Calculated properties

| Formula | Space group | System | Theory | Remark | Result |
|---|---|---|---|---|---|
| Si3N4 on the polar faces of Al0.25Ga0.75N | - | Ga atom (bonded to 4 N at 1.94 to 1.96 Å; 4.3 Å from the defect's centre; 5.9 Å into the Al0.25Ga0.75N from the interface at the metal face (0001) of Al0.25Ga0.75N) at interstitial H (charge +1; 3.9 Å into the Al0.25Ga0.75N from the interface at the metal face (0001) of Al0.25Ga0.75N) in a stack | PBEsol ΔSCF on HSE06 geometries | atoms' shifts narrowly missed their lab check; one small model of the interface | shift in the gallium 2p core-electron binding energy from its mean inside the pristine Al0.25Ga0.75N 0.25 eV; initial-state component of the Ga 2p binding-energy shift, referenced to the average peak position inside the pristine Al0.25Ga0.75N 0.23 eV; contribution of final-state effects to the gallium 2p XPS peak shift from the mean position inside the Al0.25Ga0.75N without the defect 0.02 eV |
| rutile-structured SnO2(110) after surface fluorination to 9.3 F/nm² | - | reaction Sn* + 4 F* + 3 Zn(C2H5)2(g) → Sn vacancy + SnF(C2H5)3(g) + 3 ZnF(C2H5)(g) at a top Sn atom (originally bonded to 5 O and 1 F), 1.29 nm² slab cell | ωB97M-V//r2SCAN+rVV10 | r2SCAN+rVV10 missed its lab check on which materials etch; sensitive to the slab's thickness | ΔE_rxn per atom removed (overall reaction) 4.16 eV |
| bare AlN(10-10) surface with no adsorbates | - | band of the Al-N stretch of N bonded to Al and two C (mixed with the symmetric N-C stretch of CH3 bonded to N; one mode per cell) at the reacting site after the step SiMe3(NMe2) → SiMe3* + NMe2*, 0.9 nm² per periodic cell | r2SCAN+rVV10 | the product may have lower forms | wave number (harmonic) 633 cm^-1; ν̃_harm with H replaced by ²H 594 cm^-1 |
| In2O3 (amorphous) | - | O atom (bonded to 4 In; 3.50 Å from the defect) at interstitial H (charge +1; as a hydroxyl; nearest metals In at 2.4 Å, In at 2.7 Å, In at 2.7 Å, In at 2.8 Å and In at 2.8 Å) | DFT-r2SCAN | not checked against measurements; a learned potential made the glass; without the cell's charged background, about 0.2 eV higher per unit of positive charge; with the core hole its sign may differ | initial-state O 1s core-level binding energy shift relative to the O average in the defect-free film 0.50 eV; initial-state O 1s core-level binding energy shift relative to the same atom in the defect-free structure 0.05 eV |
| cubic ordered ZnSe0.25S0.75 | P-43m, cubic | Nb at the Zn position, alloy with ordered site occupancies | DFT-r2SCAN | the spin is unsure | no. of unpaired e⁻ (charge +3) 0.0; no. of unpaired e⁻ (charge +2) 1; no. of unpaired e⁻ (charge +1) 2; no. of unpaired e⁻ (charge 0) 3; local magnetic moment on the Nb atom in charge state +2, within its PAW sphere 0.74 μ_B; local magnetic moment on the Nb atom in charge state +1, within its PAW sphere 1.43 μ_B |
| hexagonal niobium(III) nitride | P-6m2, hexagonal | migration of the C interstitial, host N pushed off its site and replaced by C in the relaxed initial state | r2SCAN+rVV10 on rescaled r2SCAN geometries | not checked against measurements | E_m (3D diffusion, without ZPE) 2.86 eV; activation energy for three-dimensional migration including r2SCAN zero-point energy 2.82 eV |
| bare a-Al2O3 | - | ligand transfer O* + NbF5 → O-NbF4* + F*, which hands F to a top Al atom (originally bonded to 3 O), 1.11 nm² slab cell | rev-vdW-DF2//r2SCAN+rVV10 | not checked against measurements; one patch of a glass that a learned potential made; the ligand ends on another atom | best-site reaction energy, ΔE_r, with the separated reactants as the zero of energy -3.29 eV |
| Al2O3 on In-terminated InP(001) | - | In atom (bonded to 1 O at 2.07 Å and 2 P at 2.46 to 2.55 Å; 0.0 Å from the defect's centre; 0.9 Å into the InP from the interface) at an In dangling bond (backed by two P and one O) (charge +1; 0.9 Å into the InP from the interface) in a stack | r2SCAN ΔSCF on HSE06 geometries | atoms' shifts narrowly missed their lab check; one small model of the interface; includes a wider rearrangement of the stack | In 3d core-level shift relative to the same atom in the defect-free structure 0.90 eV |
| polar orthorhombic (Pca21) HfO2 with Mg on 3.12% of the cation sites and compensating vacancies on 1.56% of the O sites | - | (001) film at +2% biaxial strain, one quasi-random Hf31MgO63 cell, lowest unconstrained path found for polarization reversal in 32 formula units | DFT-r2SCAN | not checked against measurements; the path passes a structure below both polar states; its saddle is one of uniform reversal | energy barrier for polarization reversal 12.6 meV per formula unit |
| fluorinated monoclinic HfO2(001), with 7.6 bridging F per nm² | - | F atom (in F5Mo; bonded to Mo; F-Mo 1.81 Å; one of 3 alike) of reacted MoF6 (split into F5Mo (on Hf and O) and F (on Hf)), coverage 0.95 per nm² | r2SCAN on r2SCAN+rVV10 geometries | one of several forms of this termination; the surface is metastable, as it has a lower form; other products may be lower | ground-state Bader charge of F -0.52 e; highest minus lowest initial-state F 1s core-level shift (CLS) among like atoms 0.59 eV |
| substitutional Rh on the Ti site 1.3 Å below the Si-terminated C49-TiSi2(021) surface | - | a<c<b cell choice | r2SCAN+rVV10 on rescaled rev-vdW-DF2 geometries | the same calculation in rev-vdW-DF2 missed its lab check on pure metals; the real surface would probably be partly covered by its own adatoms | substitution energy of Rh for Ti relative to bulk Rh and bulk Ti 1.14 eV; ΔE_seg (this site minus the equivalent site at 4.5 Å depth) -0.73 eV |
| surface reaction Co(CH2CHCH2)(CO)2_ads → Co(CH2CHCH2)(CO)_ads + CO_ads at the Co/Si-terminated (110) surface of CoSi2 | - | - | RPBE//rev-vdW-DF2 | this method puts whole depositions too far uphill | reaction energy with each species adsorbed separately -0.38 eV |
| 6.25 cat.% La-doped monoclinic (P21/c) HfO2 with charge-compensating vacancies on 1.56% of the oxygen sites and the dopants filling consecutive cation planes perpendicular to the c axis of the polar phase | - | no external stress, supercell composition Hf30La2O63 | DFT-PBEsol | - | mean static dielectric constant at fixed strain 18.8; smallest principal static relative permittivity, strain-clamped 15.7; ε_2^S (static, ε_1^S ≤ ε_2^S ≤ ε_3^S, principal values) 19.4; largest principal static dielectric constant at fixed strain 21.2 |
| H2S-covered zinc-blende ZnS(110) (one molecule per topmost Zn, degree of dissociation into SH and H equal to 1/3) | - | band of the wag of SH2 bonded to Zn (mixed with the rock of SH2 bonded to Zn; the lower in wavenumber of 2 such; one mode per cell) at the reacting site after the step S-H* + HfCl4 → S-HfCl3* + HCl, 1.2 nm² per periodic cell | DFT-PBEsol | not checked against measurements; the product may have lower forms | IR intensity per cell with the field normal to the surface 4.7 km/mol |
| the gas-phase dissociative electron attachment e⁻ + TePhCl → TePh⁻ + Cl | - | - | r2SCAN-D4//ωB97X-D3(BJ) | not checked against measurements | thermochemical threshold at 0 K 0.50 eV |
| bare Rh(111) | - | ordered monolayer of the phosphonic acid C12H11O3P (R-PO(OH)2 → RPO3H* + ½ H2, R = biphenyl-4-yl), 4.02 molecules per nm², 2 per cell | rev-vdW-DF2 | this kind of calculation missed its lab check | adlayer thickness from the outermost atom of the uncoated surface to that of the adsorbates, disregarding hydrogen 10.5 Å |
| F-covered monoclinic ZrO2(-111), 18.0 F atoms/nm² | - | reaction Zr(SCH3)3* + F* → Zr vacancy + ZrF(SCH3)3(g) at a top Zr atom (originally bonded to 6 F; already out on the surface, 6.4 Å from its lattice site), rebuilt surface, 1.33 nm² simulation cell | RPBE//r2SCAN+rVV10 | not checked against measurements; a state may be metastable; includes a rearrangement of the surface; the surface has many rebuilt forms, and lower ones may exist; the surface is metastable, as it has a lower form | etch product desorption energy 0.43 eV |
| Pd_W substitutional defect in amorphous Ni55W45 | - | unweighted average over sites | RPBE on r2SCAN geometries | the same calculation in r2SCAN missed its lab check; a learned potential made the glass; only 1 site gave a value; sites were chosen for an easy hop of the host's atom | vacancy-hop activation energy relative to W self-diffusion (migration barrier difference minus binding energy) -0.71 eV |
| β-phase ZrF4(100) | - | reaction Zr(tfac)3* + F* + Htfac(g) → Zr(tfac)4* + HF(g) (tfac = trifluoroacetylacetonate) at a top Zr atom (originally bonded to 6 F), 1.54 nm² slab cell | r2SCAN+rVV10 | not checked against measurements; a state may be metastable; crowded by its periodic images | energy change on ligand uptake 0.89 eV |
| a-Si2N2O with 1.7 NH2/nm², 3.4 OH/nm² and 3.4 NH/nm² | - | surface N atom (bonded to 2 H and Si, and to C of the adsorbate; donating an H bond to N; 0.6 Å below the adsorbate-free surface's top heavy atom) beside intact adsorbed acetone, adsorbate coverage of 0.85 per nm² | r2SCAN ΔSCF on r2SCAN+rVV10 geometries | its lab check passed, but had no case like this; one small patch, and a learned potential made the glass; the surface is metastable, as it has a lower form | E_B(N 1s) (adsorbate-free surface E_vac = 0, calibrated to one experimental line) 404.79 eV; XPS chemical shift of N 1s from the substrate component 2.59 eV; initial-state component of the N 1s binding energy shift with respect to the substrate line 1.96 eV; ΔBE_final(N 1s) vs. substrate peak 0.63 eV |
| zinc at the coincidence-lattice interface between Mo(110) and the Si-terminated (111) face of cubic 3C-SiC | - | solute at its lowest-energy site, one per 0.84 nm², with SiC strained 2.3% and 0.2% to fit a 6:5 surface-cell match at 19.5° rotation | DFT-r2SCAN | an idealized interface, with no sites tried inside the SiC | shortest Zn–Mo interatomic distance involving the solute 2.55 Å; net Bader charge of the Zn solute -0.31 e; V_Vor(Zn solute) 16.0 Å3 |
| amorphous InGaZnO4 surface with OH at an areal density of 6.9 nm⁻² | - | surface O atom (bonded to Ga and In, and to Zr of the adsorbate; 0.5 Å below the adsorbate-free surface's top heavy atom) beside the adsorbed product of the step O-H* + O-Zr(C5H5)(NMe2)2* → (O)2Zr(C5H5)(NMe2)* + HNMe2 (earlier: ZrCp(NMe2)3 binds at O-H and loses NMe2 as HNMe2), adsorbate coverage of 0.86 per nm² | PBEsol ΔSCF on r2SCAN+rVV10 geometries | its lab check passed, but had no case like this; one small patch, and a learned potential made the glass; the surface is metastable, as it has a lower form; the product may have lower forms | E_B(O 1s) (adsorbate-free surface E_vac = 0, calibrated to one experimental line) 535.27 eV; XPS chemical shift of O 1s from the substrate component 0.62 eV |
| bare W(110) slab | - | intact adsorbed Ru(EtCp)2, adsorbate coverage of 0.88 per nm² | r2SCAN on r2SCAN+rVV10 geometries | partly dissociated, with a bond stretched by over 18% | WF after adsorption 3.64 eV |
| amorphous phase of GeSe2 | - | reaction Ge-Se + H2 → Ge-H + H-Se of one molecule with one Ge-Se bond, single reaction site picked for a low TS: breaking bond 2.56 Å, first shell of attacked Ge 2 Se, first shell of leaving Se 2 Ge, angle at leaving atom 111° | PBE0-D3(BJ) on r2SCAN+rVV10 geometries | a learned potential made the glass | calculated band gap E_g at Γ of the pristine host (no molecule present) 2.59 eV; calculated E_g(Γ) of the cell in the reactant complex 2.58 eV; calculated E_g(Γ) of the product cell 2.55 eV |
| reaction Ru(MeCp)2* → Ru(cyclo[C(CH2)CHCHCHCH])(MeCp)* + H* on Ru(0001) precovered with 7.5 NH per nm² | - | slab cell with a surface area of 1.59 nm² | RPBE//rev-vdW-DF2 | the layer has a lower arrangement that the search missed; the reactant is unbound in this method, so this means little | energy barrier for the surface reaction from the adsorbed initial state 2.06 eV |
| fluorinated anatase TiO2(001) (4.7 nm⁻² terminal F) after O→F exchange of 0.8 O nm⁻², 2 F per O | - | 1.28 nm² slab cell | HSE06//r2SCAN+rVV10 | a rebuilt layer, which a real surface needn't reach | vacuum level shift relative to the unmodified surface, referenced to the electrostatic potential deep in the slab 0.05 eV |
| gaseous GaH3(NHMe2) | - | name: (dimethylamine)trihydridogallium | G0W0@ωB97X-D3(BJ)//ωB97X-D3(BJ) | - | binding energy of occupied level 1 counted down from the HOMO, degenerate levels counted once 10.0 eV |
| amorphous Ga-Zn-O with Ga:Zn = 1:2 | - | O atom (bonded to 2 Ga and 1 Zn; 3.36 Å from the defect) at an O vacancy (charge 0; the missing O was bonded to 1 Ga and 3 Zn; nearest metals Ga at 1.4 Å, Zn at 2.0 Å, Zn at 2.4 Å, Zn at 2.5 Å and Ga at 3.4 Å) | DFT-r2SCAN | such values missed their lab check; a learned potential made the glass; includes a lasting rearrangement of the glass | electric quadrupole coupling constant C_Q of the O-17 nucleus 4.62 MHz; electric-field-gradient (EFG) asymmetry η 0.70 |
| CHC* dissociation into CH* and C* on Ir(100) | - | - | harmonic transition-state theory on optB88-vdW//rev-vdW-DF2 | the same calculation in rev-vdW-DF2 missed its lab check on barriers | log10 of the forward rate coefficient in s⁻¹ at 200 °C -1.4; log10 of the forward rate coefficient in s⁻¹ at 300 °C 1.1; log10 of the forward rate coefficient in s⁻¹ at 400 °C 2.9; log10 of the backward rate constant in site⁻¹ s⁻¹ at 300 °C and unit coverages -3.5 |
| La/Ta co-substituted Pca2₁ HfO2 (La on 6.25% of cation sites, Ta on 6.25% of cation sites) | - | (001) thin film, 0% epitaxial strain, one Hf28La2Ta2O64 SQS supercell, lowest unconstrained path found for ferroelectric switching of 32 f.u. | HSE06 on r2SCAN+rVV10 geometries | not checked against measurements | energy barrier for polarization reversal 43.7 meV per formula unit |
| A-lanthanum sesquioxide | - | Si-N pair (Si_La–N_O), charge +3, spin 1/2, on the O site with 4 La at a mean 2.39 Å, about C1 symmetry, nucleus: O with 1 Si at 1.64 Å and 3 La at 2.43 to 2.59 Å, 2.75 Å from the atom with the most spin | DFT-HSE06 | - | a_iso(¹⁷O) -4.12 MHz; ¹⁷O anisotropic hfi parameter (A∥ − a)/2 -2.77 MHz; ¹⁷O quadrupole coupling constant -2.24 MHz; EFG asymmetry (V_xx − V_yy)/V_zz 0.49; Voronoi spin population of the atom 0.015 electrons; spin-up minus spin-down s occupation in the atom's PAW sphere 0.001 electrons |
| N dangling bond (backed by two Si) with O in place of the N near the interface of nitrided SiO2 on Si(110) | - | 0.2 Å from interface 2 on the Si side | DFT-r2SCAN | one site in one model; the defect moves or rebonds away from this site; not checked against measurements | passivation reaction energy (negative if exothermic) exchanging atoms with O2 molecules and N2 molecules at a Fermi level at mid-gap of Si -3.53 eV |